Simulation summary

TaPI [P-6m2]; PBE (remark: doubtful: it includes the strain energy of another functional's geometry); formation enthalpy -0.22 eV per atom
ordered Cd0.4Hg0.6Se0.4Te0.6 [Cm]; revPBE; formation enthalpy -0.40 eV per atom
ordered Ba0.5Ca0.5ZrO3 [P4/mmm]; PBEsol (remark: doubtful: it includes the strain energy of another functional's geometry); formation enthalpy -3.29 eV per atom
SiSn [P63mc]; PBEsol; formation enthalpy 0.15 eV per atom
ordered Sc0.25In0.5Al0.25N [Cm]; r²SCAN (remark: doubtful: it includes the strain energy of another functional's geometry); formation enthalpy -0.86 eV per atom
Li3Cu5O4 [C2]; PBEsol; formation enthalpy -0.93 eV per atom
Cs2CdSeSO6 [R-3m], R-3m ordering, 100% unlike pairs; PBEsol; formation enthalpy -1.48 eV per atom
PbSiGe2 [P-4m2]; PBEsol; formation enthalpy 0.22 eV per atom